Computed values

We ran r²SCAN+rVV10 on tetragonal InPb2Bi [P4/mmm] and found that its D_calc is 10.22 g cm⁻³, its decomposition energy (negative if stable) is 45 meV atom⁻¹, its atomisation energy per atom is 2.81 eV per atom and its electronic density of states at the Fermi level N(EF) is 0.43 per eV per atom.

When Zr3InN [Imma] is calculated with PBEsol, the magnetization M is 0.00 Bohr magnetons per atom.

We ran r²SCAN+rVV10 on orthorhombic Li4MnZr2Cl12 [Cmmm] (species: O2) and found that its energy release (−ΔE) on reactive uptake of O2 is 10.18 eV per molecule and its first-step O2 uptake by mass is 2.3 %.

We ran r2SCAN on BeSnF4 [P21/m] and found that its static k value is 10.1.

When monoclinic Tl2FeGaSe4 [Cm] is calculated with r²SCAN+rVV10, the magnetization M is 0.00 Bohr magnetons per atom.

We ran r²SCAN, of the electrons alone, at long wavelengths on tetragonal SnBrF [P4/nmm] and found that its birefringence is 0.368 and its index of refraction (n) is 2.384.

We ran r²SCAN+rVV10 on Hg2Sn3S8 [C2/m] and found that its lowest optical phonon frequency is 41 1/cm and its frequency of the highest optical mode at the Γ point (LO–TO splitting included) is 357 1/cm.

When monoclinic NaLiZnCl4 [Pc] is calculated with r2SCAN, the magnetization M is 0.00 Bohr magnetons per atom.

When monoclinic Lu2Br2Cl [C2/m] is calculated with a calculation of effective masses (r²SCAN on HSE06+D3's structure, without spin-orbit coupling), the minimum eigenvalue of the hole effective-mass tensor is 2.96 m_0, the energy separation to the next band at the valence band maximum is 0.61 eV, the minimum energy separation to the next conduction band for states near the CBM is 0.05 eV and the minimum VB1–VB2 splitting over states near the VBM is 0.32 eV.

We ran r2SCAN on orthorhombic KCaF3 [Cmcm] and found that its V/N is 16.2 Å^3/atom.

When tetragonal LaNbN2S [P4mm] is calculated with PBE, the enthalpy of formation is -1.37 eV per atom.

We ran r²SCAN+D4 on orthorhombic Ga2PSCl [Pmn2_1] (remark: or more) and found that its largest principal effective mass of holes is 50 m_0.